Computed values

| Compound | Case | Theory | Remark | Surface energy [J/m²] |
|---|---|---|---|---|
| (111) surface of non-polar orthorhombic (Pbcn) HfO2 | with water at a chemical potential of -1.0 eV from a free molecule's energy at 0 K, lowest termination found | r2SCAN+rVV10 | this method missed its lab check | 1.03 |
| (010) surface of antipolar orthorhombic (Pbca) Hf0.5Zr0.5O2 | long axis a, with water at a chemical potential of -1.0 eV from a free molecule's energy at 0 K, lowest termination found | r2SCAN+rVV10 | this method missed its lab check | 1.20 |
| (100) surface of cubic (Fm-3m) ZrO2 | bare, lowest termination found | r2SCAN+rVV10 | not checked against measurements; keeps its phase only while its symmetry is held | 2.69 |